1. Zn2Sb2O5 (P-3m1, #164), same cell size and shape as Cd2Sb2O5: rev-vdW-DF2 ⟨dNN⟩ 2.245 Å, mean distance between the zinc site and the 6 closest atoms 2.280 Å
2. Hf2S2SeTe, 2D sheet, under an in-plane biaxial strain of +2.4%: GGA-PBEsol ⟨dNN⟩ 2.618 Å, thickness between the outermost atoms 3.184 Å, min. S–1NN distance 2.527 Å, d_max from S to its first coordination shell 2.552 Å
3. TaWB2 (R-3m), on the lattice of TaWC2: GGA-PBE ⟨dNN⟩ 2.204 Å, mean distance between the boron site and the 6 closest atoms 2.214 Å
4. CdMnTi2O6 (R3, #146), (0001) in-plane biaxial strain of +1.5%, no out-of-plane cell relaxation: GGA-PBE ⟨dNN⟩ 1.958 Å, min. Mn–1NN distance 2.129 Å, d_max from Mn to its first coordination shell 2.328 Å
5. W3MoS8 (Imm2), -3% uniaxial strain along [100], other dimensions held: PBE+D3(BJ) ⟨dNN⟩ 2.389 Å, min. S–1NN distance 2.384 Å, d_max from S to its first coordination shell 2.410 Å
6. C15 HfMo2, ε = +1% along [110], all other strain components zero: r2SCAN meta-GGA ⟨dNN⟩ 2.823 Å, min. Hf–1NN distance 3.127 Å, d_max from Hf to its first coordination shell 3.288 Å
7. BaSrHf2O6 (P4/mmm, #123), ε = +2.4% along [001], all other strain components zero: GGA-PBEsol ⟨dNN⟩ 2.243 Å, min. Hf–1NN distance 2.063 Å, d_max from Hf to its first coordination shell 2.144 Å
8. H-LaBO3 (P21/m), +2% uniaxial strain along [001], other dimensions held: GGA-PBE ⟨dNN⟩ 1.592 Å, min. O–1NN distance 1.383 Å, d_max from O to its first coordination shell 1.386 Å
9. VSe2, sheet: GGA-PBE ⟨dNN⟩ 2.506 Å, thickness between the outermost atoms 3.200 Å, unit-cell edge length a 3.341 Å, mean distance between the vanadium site and the 6 closest atoms 2.506 Å
10. NaAlTe2 (I4/mcm, #140), (001) in-plane biaxial strain of -1.5%, no out-of-plane cell relaxation: GGA-PBEsol ⟨dNN⟩ 2.830 Å, min. Te–1NN distance 2.643 Å, d_max from Te to its first coordination shell 2.643 Å
11. PdPt3SiGe3 (Pm, #6), same cell size and shape as PdNi3SiGe3: GGA-PBEsol ⟨dNN⟩ 2.396 Å, average distance from the Pt site to the atoms in its nearest-neighbour shell 2.546 Å
12. GaScBN3 (P3m1, #156), same cell size and shape as GaAlBN3: GGA-PBE ⟨dNN⟩ 1.724 Å, mean distance between the scandium site and the 4 closest atoms 1.959 Å
13. PbGe7 (Pmm2, #25), applied [100]–[010] shear of +4.5%: r2SCAN meta-GGA ⟨dNN⟩ 2.493 Å, min. Ge–1NN distance 2.448 Å, d_max from Ge to its first coordination shell 2.692 Å
14. Mg4WSiO8 (P3m1, #156), same cell size and shape as Mg4GeSiO8: r2SCAN meta-GGA ⟨dNN⟩ 1.834 Å, mean distance between the tungsten site and the 4 closest atoms 1.918 Å
15. TiAgGe (I4/mmm, #139), same cell size and shape as HfAgGe: GGA-PBEsol ⟨dNN⟩ 2.637 Å, mean distance between the titanium site and the 5 closest atoms 2.716 Å
16. TiMoSe3Te (P3m1, #156), same cell size and shape as WMoSe3Te: PBE+D3(BJ) ⟨dNN⟩ 2.559 Å, mean distance between the titanium site and the 6 closest atoms 2.534 Å